First-principles data

Compound & Symmetry & System & Theory & Remark & Surface energy [J m-2] \\
\hline
Fe2Be & I4/mcm & (321) surface & r2SCAN & - & 2.68 \\
Ag2CdGeO4 (301) surface & No. 82 & - & r2SCAN & - & 0.66 \\
BeHgSe2 (103) surface & No. 122 & - & r2SCAN+rVV10 & - & 0.60 \\
ordered Mg0.5Cd0.5Se (010) surface & No. 33 & - & r2SCAN+rVV10 & - & 0.52 \\
LaMg2Ni9 & R-3m & (01-12) surface & r2SCAN & - & 1.82 \\
AsS2 & P21 & (11-1) surface & r2SCAN+rVV10 & - & 0.23 \\
Te4TlY (001) surface & No. 125 & - & r2SCAN & - & 0.16 \\
Nb2Si4V3 (011) surface & No. 14 & - & r2SCAN & - & 2.29 \\
Mg2Sn2As3P & C2 & (30-1) surface & r2SCAN & - & 0.71 \\
Ag3MgSc4 (112) surface & No. 47 & - & r2SCAN & - & 1.22 \\
SrGa2Ge2O8 & P21/c & (102) surface & r2SCAN & - & 0.79 \\
BaCs4I5 (001) surface & No. 87 & - & r2SCAN & - & 0.09 \\
HgO4Y2 (111) surface & No. 12 & - & r2SCAN & - & 0.79 \\
OsPt3Sc4 (110) surface & No. 123 & - & r2SCAN & - & 1.63 \\
In4S & I4/m & (121) surface & r2SCAN+rVV10 & - & 0.34 \\
BiO3Sc (111) surface & No. 15 & - & r2SCAN+rVV10 & - & 0.96 \\
Al2Cu3Pd4 (109) surface & No. 139 & - & r2SCAN & - & 1.59 \\
In3Se2Te2 (001) surface & No. 12 & - & r2SCAN+rVV10 & - & 0.31 \\
PrS6Y3 (100) surface & No. 11 & - & r2SCAN+rVV10 & - & 0.99 \\
AgCdGaTe3 & I-42d & (105) surface & r2SCAN & perhaps lowered by a distortion & 0.30 \\
RhS6Ti3 (2-1-13) surface & No. 148 & - & r2SCAN & - & 0.58 \\
monoclinic CrO4Sr (010) surface & - & spin polarisation off & r2SCAN & - & 0.38 \\
Ni2B & I4/mcm & (321) surface, no spin & r2SCAN & - & 2.55 \\
Cu2Se3Si (110) surface & No. 9 & - & r2SCAN+rVV10 & - & 0.52 \\
Yb3Sn5 & Cmcm & (111) surface & r2SCAN & - & 0.61 \\
B4GdTa (211) surface & No. 55 & - & r2SCAN & - & 2.27 \\
BiCa2F (001) surface & No. 14 & - & r2SCAN+rVV10 & - & 0.55 \\
Ce2Sb (001) surface & No. 139 & - & r2SCAN & - & 0.78 \\
AgHg2InSe4 (001) surface & No. 121 & - & r2SCAN+rVV10 & - & 0.24 \\
IrSm4Tl (331) surface & No. 216 & - & r2SCAN & - & 1.09 \\
Cd4LiSr (21-32) surface & No. 187 & - & r2SCAN & - & 0.71 \\
Hf4NO (100) surface & No. 14 & - & r2SCAN & - & 1.78 \\